First-principles data

compound; space group; system; theory; remark; V/N [Å3/atom]
Cs2Rb2OAt2; I4/mmm; -; r2SCAN+D3(BJ); -; 44.0
GaBAsSb; No. 25; under an applied pressure of 6 GPa; OFR2; -; 19.1
ScInAlN3; P3m1; -; TPSS; -; 10.9
SrMgO2; P4/nmm; -; DFT-HSE06; -; 13.7
Sc2ZrPd3; No. 123; -; DFT-PBEsol; -; 17.5
Y2TaNbSe8; No. 5; -; PET-OMAD-S (machine-learned potential); -; 23.8
BaLaS2F; No. 129; -; optPBE-vdW; -; 26.4
vacancy-ordered double perovskite Cs2HfCl6; -; -; DFT-r2SCAN; -; 32.1
Ca2MgSe3; No. 71; -; DFT-PBEsol; -; 23.7
Mn4Rh4BiSb3; P-43m; -; DFT-HSE06; -; 19.5
Mn2Ni3Cu; P4/mmm; -; HSEsol; doubtful: it relaxed to a cell whose proportions differ from the given one's by over 8%; 11.8
SrCoO6I; P312; -; PBEsol+U; -; 13.1